DFT results

Calculations on tetragonal RbSnBi (I4̄2d) with DFT-r2SCAN yield a density of 5.78 g/cm³, an energy above competing phases of 5 meV/atom and a cohesive energy of 2.44 eV/atom.

Calculations on hexagonal TiNbAlB₆ (P6̄m2) with DFT-r2SCAN yield a density of 4.94 g/cm³, an energy above competing phases of 32 meV/atom, a cohesive energy of 6.39 eV/atom and a states at Fermi level of 0.17 per eV per atom.